DFT results

Q: What does r2SCAN+rVV10 give for monoclinic C₁₉H₁₂INO in P2₁?
A: The me* along a is 3.5 mₑ and the electron effective mass along b is 9.8 mₑ.

Task: estimate the r2SCAN+rVV10 result for orthorhombic NaLa₂CuS₄ in Cmcm.
Answer: me* along a 0.43 mₑ, electron effective mass along b 0.94 mₑ and me*[001] 3.8 mₑ

Q: What does DFT-r2SCAN give for Ca2Si5N8 in Cc?
A: The electron effective mass in a direction tilted 24 degrees from the a axis is 0.53 mₑ, the electron effective mass along b is 0.62 mₑ and the electron effective mass in a direction tilted 24 degrees from the perpendicular to the ab plane is 0.65 mₑ.

Task: estimate the DFT-r2SCAN result for orthorhombic aluminum tantalate in Pnc2.
Answer: me*[001] 3.0 mₑ, me* along a 4.5 mₑ and electron effective mass along b 6.8 mₑ

Task: estimate the DFT-r2SCAN result for monoclinic Eu(BF₄)₂ in C2/m.
Answer: me* at 4° from c 0.73 mₑ, electron effective mass along b 1.2 mₑ and effective electron mass at 4° to the a* axis 1.2 mₑ

Task: estimate the r2SCAN+U result for trigonal K₂BaMnV₂O₈ in P3̄m1.
Answer: in-plane (ab) electron effective mass 3.2 mₑ and me*[001] 5.8 mₑ

Q: What does DFT-r2SCAN give for tetragonal ZnAu₂F₈ in P4/mcc?
A: The in-plane (ab) electron effective mass is 2.2 mₑ and the me*[001] is 0.82 mₑ.

Task: estimate the r2SCAN+rVV10 result for orthorhombic C₄H₃CuI₂N₂ in P2₁2₁2₁.
Answer: electron effective mass along b 2.5 mₑ and me* along a 4.5 mₑ